1. wurtzite ZnO in P6₃mc, Ru-on-Zn substitution (Ru_{Zn}), charge 0, spin 2, about Cs symmetry, nucleus: Ru with 4 O at 2.08 to 2.21 Å, part of the defect and with the most spin: DD-PBE0 on HSE06 geometries (remark: transition-metal guests' couplings missed their lab check; the orbital term is left out, and may be large) isotropic hyperfine coupling constant a_iso for ruthenium-101 77.3 MHz, b(¹⁰¹Ru) [A∥ = a + 2b] -9.47 MHz